First-principles data

When O diffusion along the coincidence interface of Ru(0001) with β-Si3N4(0001) (matched at 25:3 surface cells, rotated by 30°, Si3N4 strained by 2.6% and 2.6%) is calculated with r2SCAN (remark: this method missed its lab check; an idealized interface), the E_seg relative to the most stable bulk Ru site (negative = bound) is -3.45 eV.

We ran RPBE on Co diffusion along the coincidence interface of Ru(0001) with Si-terminated 3C-SiC(111) (matched at 4:3 surface cells, rotated by 30°, SiC strained by 1.4% and 1.4%) (remark: the same calculation in r2SCAN missed its lab check; an idealized interface) and found that its E_seg relative to the most stable bulk Ru site (negative = bound) is -0.26 eV.

We ran r2SCAN on Mo diffusion along the coincidence interface of Ru(0001) with Ta-terminated WC-type TaN(0001) (matched at 16:13 surface cells, rotated by 13.9°, TaN strained by 2.2% and 2.2%) (remark: this method missed its lab check; an idealized interface; metastable, as the host can rebuild around the defect) and found that its E_seg relative to the most stable bulk Ru site (negative = bound) is -0.12 eV.

We ran RPBE on S transport along the coincidence interface of Ru(0001) with TiN(111), N-terminated (matched at 16:13 surface cells, rotated by 13.9°, TiN strained by 0.3% and 0.3%) (remark: the same calculation in r2SCAN missed its lab check; an idealized interface) and found that its E_seg relative to the most stable bulk Ru site (negative = bound) is -1.83 eV.

When Al diffusion along the Σ13 (31-40)[0001] symmetric tilt grain boundary in hcp Ru is calculated with PBEsol (remark: the same calculation in r2SCAN missed its lab check), the E_seg relative to the most stable bulk Ru site (negative = bound) is -0.80 eV.